Pd12W [No. 204], (001) surface, 3.7 Å thick film; BLYP (remark: doubtful: it includes the strain energy of another functional's geometry); surface energy 1.18 J/m2
Cr6ScGe6 [No. 191], (10-11) surface, 11.5 Å thick film; HSE06 (remark: doubtful: it includes the strain energy of another functional's geometry); surface energy 2.02 J/m2
Sc2Cu2Bi [P4/mbm], (101) surface, 10.0 Å film; MACE-MPA-0 (machine-learned potential); surface energy 1.03 J/m2
FeIn2Se4 [I-42m], (101) surface, 15.4 Å film; r²SCAN+rVV10 (remark: doubtful: it includes the strain energy of another functional's geometry); surface energy 0.59 J/m2
Ni3Ti5 [No. 123], (110) surface, 4.2 Å thick film; HSE06 (remark: doubtful: it includes the strain energy of another functional's geometry); surface energy 1.90 J/m2
La2SbO2 [No. 139], (101) surface, 7.7 Å thick film; vdW-DF-cx (remark: doubtful: it includes the strain energy of another functional's geometry); surface energy 1.00 J/m2
Cu2I3 [No. 9], (010) surface, 12.3 Å thick film; HSE06 (remark: doubtful: it includes the strain energy of another functional's geometry); surface energy 0.09 J/m2
WRhPt [I4mm], (110) surface, 5.8 Å film; LDA (remark: doubtful: it includes the strain energy of another functional's geometry); surface energy 3.36 J/m2
SnLa [No. 63], (001) surface, 6.6 Å thick film; TM (remark: doubtful: it includes the strain energy of another functional's geometry); surface energy 1.05 J/m2
RuRbF6 [No. 166], (11-20) surface, 7.8 Å thick film; HSE06; surface energy 0.07 J/m2
IrMgP [No. 62], (100) surface, 9.5 Å thick film; HSE06 (remark: doubtful: it includes the strain energy of another functional's geometry); surface energy 1.36 J/m2
Cd2PbSe3 [No. 15], (010) surface, 12.3 Å thick film; TM (remark: doubtful: it includes the strain energy of another functional's geometry); surface energy 0.40 J/m2
AuPdCa2 [No. 11], (010) surface, 6.7 Å thick film; HSE06 (remark: doubtful: it includes the strain energy of another functional's geometry); surface energy 0.80 J/m2
Sc4Te4Se [No. 12], (110) surface, 7.5 Å thick film; r²SCAN; surface energy 0.95 J/m2
Ir3Mo [No. 194], (0001) surface, 6.6 Å thick film; PET-OMAD-S (machine-learned potential); surface energy 2.80 J/m2
HfY2N3 [No. 139], (001) surface, 14.1 Å thick film; HSE06 (remark: doubtful: it includes the strain energy of another functional's geometry); surface energy 0.99 J/m2
RhZrAs [No. 216], (110) surface, 6.4 Å thick film; PET-OMat-S (machine-learned potential); surface energy 1.57 J/m2
C14 LuMg2, (10-10) surface, 15.4 Å thick film; PBEsol; surface energy 0.98 J/m2
CuAu5Sn4 [I4], (110) surface, 17.8 Å film; HSE06 (remark: doubtful: it includes the strain energy of another functional's geometry); surface energy 0.48 J/m2
RhGeO4 [No. 65], (010) surface, 12.6 Å thick film; PBEsol; surface energy 1.44 J/m2
Sn6CuAu5 [No. 162], (11-20) surface, 3.7 Å thick film; MACE-MPA-0 (machine-learned potential); surface energy 0.42 J/m2
Co3Si [No. 63], (010) surface, 3.7 Å thick film; r²SCAN+SOC (remark: doubtful: it includes the strain energy of another functional's geometry); surface energy 2.22 J/m2
Ti5Si [No. 65], (100) surface, 5.9 Å thick film; vdW-DF-cx (remark: doubtful: it includes the strain energy of another functional's geometry); surface energy 2.14 J/m2
InNb5 [No. 123], (110) surface, 7.2 Å thick film; HSEsol+SOC (remark: doubtful: it includes the strain energy of another functional's geometry); surface energy 2.38 J/m2
Ni4IrSc5 [No. 123], (110) surface, 8.8 Å thick film; r²SCAN; surface energy 1.52 J/m2
AlTa2 [No. 141], (001) surface, 19.4 Å thick film; PBEsol; surface energy 2.30 J/m2
Al4CdAs4Se [No. 160], (11-20) surface, 6.1 Å thick film; N12-SX (remark: doubtful: it includes the strain energy of another functional's geometry); surface energy 0.71 J/m2
Cr4AuGeC2 [P-6m2], (11-20) surface, 4.3 Å film; r²SCAN (remark: doubtful: it includes the strain energy of another functional's geometry); surface energy 1.98 J/m2
SnMn2F6 [No. 162], (11-20) surface, 5.5 Å thick film; r²SCAN; surface energy 0.30 J/m2
PdRh [No. 156], (11-20) surface, 8.1 Å thick film; HSE06 (remark: doubtful: it includes the strain energy of another functional's geometry); surface energy 1.87 J/m2
hexagonal Gd2O2S [No. 164], (11-20) surface, 7.6 Å thick film; PBEsol; surface energy 1.18 J/m2
AcHO2 [No. 4], (100) surface, 8.5 Å thick film; PBEsol; surface energy 0.54 J/m2